First-principles data

CrMoF₆ (chromium molybdenum fluoride) (R-3, #148); r2SCAN+U; atomic volume 13 A^3/atom
Os₂IrB₆ (osmium iridium boride) (Cmcm, #63); r²SCAN; G 134 GPa; modulus of elasticity 352 GPa
Na-Li-Ga compound NaLi₂Ga (Fm-3m, #225); r²SCAN; net spin moment 0.0 μ_B/atom
Ba₂BiHgO₆ (barium bismuth mercury oxide) (Fm-3m, #225); r2SCAN+rVV10; plasma frequency for light polarized along a 3.38 eV; plasma frequency ω_p along b 3.38 eV; ω_p,c 3.38 eV; ħω_p (largest principal component) 3.38 eV
KIn₃Cl₆ (potassium indium chloride) (Pmc2₁, #26), (010) surface plane; r2SCAN+rVV10 (remark: perhaps lowered by a distortion); surface energy γ 0.1 J/m^2
ScHfAu4 (P4/mmm), (110) surface; r²SCAN; vacuum work function 4.5 eV
CaGe₄Se₅ (P1, #1); r2SCAN+rVV10; atomic volume 24 A^3/atom
TaV₂O₄F₂ (110) (P4₂/mnm, #136); r²SCAN; surface energy γ 0.9 J/m^2
K₁₀Ge(PO₄)₄ (P1, #1); r²SCAN; density 2.67 g/cm^3; energy relative to competing phases 14 meV per atom; cohesive energy 4.64 eV/atom
LaTe (P-6m2); GGA-PBEsol; density 6.73 g/cm^3; DOS at E_F 0.77 per eV per atom [experimental value: LaTe (cubic, Fm-3m): density = 6.68 g/cm³ (theoretical density)]
tantalum digermanide (P6₂22, #180); r²SCAN; current spin polarization P (majority minus minority) 0.00 %; minimum plasma frequency over all directions 3.82 eV; ħω_p (largest principal component) 3.88 eV; resistivity–MFP product 17.4 10⁻¹⁶ Ω m²; ρ × λ (best axis) 16.4 10⁻¹⁶ Ω m²; (ρλ)_max (worst axis) 19.8 10⁻¹⁶ Ω m²
Y₂InTe₄ (yttrium indium telluride) (R-3m, #166); GGA-PBEsol; logarithmic average phonon frequency ω_log with spin-orbit coupling 7.5 meV; clean-limit London penetration depth with spin-orbit coupling 156 nm; superconducting coherence length in the clean limit, including spin-orbit coupling 36 nm; superconducting gap variation over the Fermi surface with SOC 49 %; λ⟨ω²⟩ with SOC 85 meV²